{"compound": "amorphous ternary oxide containing gallium and zinc in a mole ratio of 1 to 5", "system": "Zn atom (bonded to 4 O; to 5 O without the defect; 3.94 Å from the defect) at an O vacancy holding one H (charge +1; as H on metal; the missing O was bonded to 2 Ga and 1 Zn; nearest metals Ga at 1.7 Å, Zn at 2.0 Å, Ga at 2.9 Å, Zn at 3.1 Å and Ga at 3.4 Å)", "method": "HSE06 on r2SCAN geometries", "remark": "such values missed their lab check; a learned potential made the glass", "nuclear quadrupole coupling constant C_Q of ⁶⁷Zn [MHz]": -24.0}